DFT results

[ωB97X-D3(BJ)] the gas-phase reaction Si(CH3)3(N(CH3)2) + SiF(OSiH3)3 → SiF(CH3)3 + Si(OSiH3)3(N(CH3)2), second reactant: a molecular model of a fluoride; surface modeled: silica: activation entropy at 298 K and 1 bar relative to the separated reactants on the singlet surface = -248.9 J/(mol K), change in zero-point energy on going from the free reactants to the singlet transition state = 13.0 kJ mol⁻¹
[r2SCAN+rVV10 on rev-vdW-DF2 geometries] clean monoclinic HfO2(001), ordered monolayer of the thiol C18H38S (R-SH → RS* + H*, R = octadecyl, H* on a surface anion), surface density 2.53 molecules per nm², 2 in each cell (remark: this kind of calculation missed its lab check; such changes were mostly too negative; includes a rearrangement of the surface): coating-induced work function change Δφ from the vacuum level shift under flat-band conditions = -0.59 eV
[r2SCAN+rVV10//rev-vdW-DF2] loss of one H atom from adsorbed C2H5 to the Co/Si-terminated CoSi2(110) surface, leaving C2H4* and H* (remark: the same calculation in rev-vdW-DF2 missed its lab check; the barrier may be too low, as DFT didn't follow the whole path): activation energy from the adsorbed reactant = 0.57 eV
[r2SCAN+rVV10//rev-vdW-DF2] the reaction SiF3I* → SiF2I* + F* on Ru/Si-terminated CsCl-type RuSi(110) (remark: the same calculation in rev-vdW-DF2 missed its lab check; only an estimate, as no saddle converged): activation energy from the adsorbed reactant = 1.09 eV, ETS relative to the gas-phase reactant = 0.48 eV
[HSE06 hybrid DFT] β-Ga2O3, (N_{O}–H_{i}) defect complex, charge +1, spin 1/2, on the O site with 3 Ga at a mean 1.87 Å, about C1 symmetry, nucleus: H with 1 O at 1.05 Å, part of the defect, 3.29 Å from the atom with the most spin (remark: this charge is never the stable one): ¹H A-tensor principal component of least magnitude = -1.90 MHz, ¹H A-tensor principal component of second-largest magnitude = -1.91 MHz, ¹H HFC Azz (principal value of largest magnitude) = 3.96 MHz
[r2SCAN meta-GGA] monoclinic IGZO (InGaZnO₄) in P2/m, #10, Ga-site Tc, ordered cations, spin moment of 2 μB in the +2 charge state and 3 μB in the +1 charge state (remark: this method missed its lab check): (2+/+) level relative to the valence band maximum = 1.30 eV, (2+/+) level's depth below the conduction band minimum = 0.49 eV
[PBE0-D3(BJ)/SMD//B3LYP-D4 with no outer waters] the aqueous equilibrium [Ge(OH)5]⁻ + HF ⇌ [GeF(OH)4]⁻ + H2O (remark: not checked against measurements, and ωB97M-V/SMD's mean absolute error on binding constants is 8.1 log units): log10(Keq) at T = 25 °C = 10.1
[optB88-vdW//rev-vdW-DF2] reaction Al(dmap)(CH3)* → Al(CH3)* + dmap* on Al/Ni-terminated NiAl(110), dmap: 1-dimethylamino-2-propoxide (remark: this method puts whole depositions too far uphill): reaction energy for separately adsorbed reactants and products = 0.80 eV